Computed values

When the Sr-Rh-Pt compound Sr6RhPt (space group P-31c) is calculated with GGA-PBEsol, the electronic DOS in a window of about ±0.4 eV centered on the Fermi energy is 0.616 states/eV per atom. When the V_Ge[0] defect (site 5 of 5) in tin germanide (SnGe9) (space group I-4m2) (30-atom supercell) is calculated with GFN1-xTB (tight binding), the electronic DOS in a window of about ±0.4 eV centered on the Fermi energy is 0.292 states/eV per atom. When the O_C defect (next to 6 Ta) in tantalum vanadium carbide (Ta4VC5) (space group I4/mmm) (on 1 of 25 sublattice sites) is calculated with r²SCAN (remark: doubtful: the cells may differ in a second way, such as a distortion that only some of them made, so their differences needn't come from the stated change), the electronic DOS in a window of about ±0.4 eV centered on the Fermi energy is 0.382 states/eV per atom. When the V_Ba[0] defect (site 1 of 2) in barium scandium iron oxide (Ba3ScFe2O9) (space group P-3m1) (30-atom supercell) is calculated with HSE, the electronic DOS in a window of about ±0.4 eV centered on the Fermi energy is 0.153 states/eV per atom, the spin polarization P close to the Fermi level is 27.11 %, the M_tot per cell is 14.06 Bohr magnetons and the largest atomic spin magnetic moment is 3.163 Bohr magnetons. We ran HSE03 on the Y_i[0] defect in magnesium yttrium nitride (MgY3N) (space group Pm-3m) (40-atom supercell) and found that its electronic DOS in a window of about ±0.4 eV centered on the Fermi energy is 0.600 states/eV per atom. When the In_Zr defect (6-fold site) in Zr3AlC2 MAX phase (space group P63/mmc) (on 1 of 18 sublattice sites) is calculated with r2SCAN-L, the electronic DOS in a window of about ±0.4 eV centered on the Fermi energy is 0.305 states/eV per atom. We ran GGA-PBEsol on V substituting for Al (6-fold site) in delta-Pd2Al3 (space group P-3m1) (1 in 18) and found that its electronic DOS in a window of about ±0.4 eV centered on the Fermi energy is 0.367 states/eV per atom, its spin polarization P close to the Fermi level is 23.98 % and its largest atomic spin magnetic moment is 1.868 Bohr magnetons. We ran r²SCAN on LaY5Sn3N2 (space group Imm2) and found that its electronic DOS in a window of about ±0.4 eV centered on the Fermi energy is 0.162 states/eV per atom and its E_mix (ref. La6Sn3N2 and Y6Sn3N2, both I4/mmm) is 34.30 meV/atom. When the Cu_Mn defect in manganese cobalt aluminum germanide (Mn2Co4AlGe) (space group R-3m) (on 1 of 8 sublattice sites) is calculated with GGA-PBEsol, the electronic DOS in a window of about ±0.4 eV centered on the Fermi energy is 0.618 states/eV per atom, the spin polarization P close to the Fermi level is 40.04 %, the M_tot per cell is 32.12 Bohr magnetons and the largest atomic spin magnetic moment is 2.756 Bohr magnetons. We ran r2SCAN+SOC on the Ti-Ru-Cu compound Ti4Ru3Cu (space group Pmmm) and found that its electronic DOS in a window of about ±0.4 eV centered on the Fermi energy is 0.581 states/eV per atom. We ran GGA-PBEsol on the Zn_Cu defect (8-fold site) in Sr-Cu compound Sr5Cu3 (space group Fmmm) (on 1 of 12 sublattice sites) and found that its electronic DOS in a window of about ±0.4 eV centered on the Fermi energy is 0.709 states/eV per atom. We ran r2SCAN+SOC on zirconium titanium silicide (Zr2Ti3Si4) (space group P21/c) and found that its electronic DOS in a window of about ±0.4 eV centered on the Fermi energy is 0.583 states/eV per atom. We ran GGA-PBEsol on La2IrRhP2O2 (space group P-4m2) and found that its electronic DOS in a window of about ±0.4 eV centered on the Fermi energy is 0.435 states/eV per atom. We ran MS-PBEl on the Ni_Fe defect in tungsten iron boride (W2FeB2) (space group P4/mbm) (on 1 of 6 sublattice sites) and found that its electronic DOS in a window of about ±0.4 eV centered on the Fermi energy is 0.409 states/eV per atom, its spin polarization P close to the Fermi level is -10.54 %, its M_tot per cell is 9.554 Bohr magnetons and its largest atomic spin magnetic moment is 1.782 Bohr magnetons. We ran LDA+SOC on the Cd_Hf defect (4-fold site) in hafnium silicide (Hf3Si2) (space group P4/mbm) (Cd doping level: 16.7%) and found that its electronic DOS in a window of about ±0.4 eV centered on the Fermi energy is 0.436 states/eV per atom. We ran LDA on the V_Ag[0] defect (next to 6 Ag, 3 In and 5 Mg) in Mg-Ag-In compound Mg2Ag3In (space group Cmmm) (36-atom supercell) and found that its electronic DOS in a window of about ±0.4 eV centered on the Fermi energy is 0.251 states/eV per atom. We ran vdW-DF2 on Mg substituting for Ag (next to 12 Ag) in Ag3Cu4 (space group R-3m) (8.33% Mg) and found that its electronic DOS in a window of about ±0.4 eV centered on the Fermi energy is 0.278 states/eV per atom. When A15 Mo3Ir is calculated with HSEsol, the electronic DOS in a window of about ±0.4 eV centered on the Fermi energy is 0.885 states/eV per atom. When the Cl_N defect (site 2 of 3) in hafnium zirconium nitride (Hf3Zr4N7) (space group R3) (on 1 of 14 sublattice sites) is calculated with SCAN, the electronic DOS in a window of about ±0.4 eV centered on the Fermi energy is 0.331 states/eV per atom. We ran HISS on the V_Sc[0] defect (next to 2 As, 3 Bi and 1 Sb) in Sc4AsSbBi2 (space group P2/m) (32-atom supercell) and found that its electronic DOS in a window of about ±0.4 eV centered on the Fermi energy is 0.202 states/eV per atom. We ran HISS on the Ga_Cu[0] defect (site 2 of 2) in Cu-In-Ga compound Cu6InGa (space group P-6m2) (24-atom supercell) and found that its electronic DOS in a window of about ±0.4 eV centered on the Fermi energy is 0.227 states/eV per atom. We ran GGA-PBEsol on the Sb_Pd defect (site 1 of 2) in palladium nickel selenide (Pd3NiSe4) (space group P42/m) (on 1 of 12 sublattice sites) and found that its electronic DOS in a window of about ±0.4 eV centered on the Fermi energy is 0.253 states/eV per atom. We ran rVV10 on the Ta_Re defect in niobium tungsten rhenium selenide (Nb2WReSe8) (space group Pmm2) (on 1 of 4 sublattice sites) and found that its electronic DOS in a window of about ±0.4 eV centered on the Fermi energy is 0.459 states/eV per atom and its largest atomic spin magnetic moment is 0.000 Bohr magnetons. We ran BEEF-vdW on the Cd_Al defect (site 4 of 5) in Ti-Cu-Al compound Ti4CuAl5 (space group P3m1) (on 1 of 20 sublattice sites) and found that its electronic DOS in a window of about ±0.4 eV centered on the Fermi energy is 0.809 states/eV per atom. We ran MGGAC on Ag substituting for Cu in CuAl7 (space group Fm-3m) (25% Ag) (remark: doubtful: the k-mesh, or the interpolation on it, may be too coarse) and found that its electronic DOS in a window of about ±0.4 eV centered on the Fermi energy is 0.303 states/eV per atom. We ran GGA-PBEsol on the Sr_Sn[0] defect (site 3 of 3) in Sr-Nb-Sn compound SrNb6Sn6 (space group P6/mmm) (26-atom supercell) and found that its electronic DOS in a window of about ±0.4 eV centered on the Fermi energy is 0.573 states/eV per atom. When a neutral Zr vacancy (site 3 of 4) in Hf4Zr4CN7 (space group Cm) (48-atom cell) is calculated with HISS, the electronic DOS in a window of about ±0.4 eV centered on the Fermi energy is 0.199 states/eV per atom. We ran optPBE-vdW on zirconium titanium molybdenum silicide (ZrTiMo2Si4) (space group Pmm2) and found that its electronic DOS in a window of about ±0.4 eV centered on the Fermi energy is 0.714 states/eV per atom. When nickel copper germanide (Ni6CuGe) (space group P-6m2) is calculated with rVV10, the electronic DOS in a window of about ±0.4 eV centered on the Fermi energy is 1.230 states/eV per atom, the spin polarization P close to the Fermi level is -27.68 % and the largest atomic spin magnetic moment is 0.287 Bohr magnetons. We ran r2SCAN+SOC on HfTa2Nb2C5 (space group C2/m) and found that its electronic DOS in a window of about ±0.4 eV centered on the Fermi energy is 0.303 states/eV per atom. We ran HSE on the Zn_Ag defect in La-Ag-Sn compound La5AgSn2 (space group I4/mmm) (on 1 of 4 sublattice sites) and found that its electronic DOS in a window of about ±0.4 eV centered on the Fermi energy is 0.878 states/eV per atom. We ran r2SCAN+D3(BJ)-ATM on the V_Ta[0] defect (site 2 of 5) in tantalum niobium carbide (Ta5Nb3C4) (space group Cm) (36-atom supercell) and found that its electronic DOS in a window of about ±0.4 eV centered on the Fermi energy is 0.397 states/eV per atom.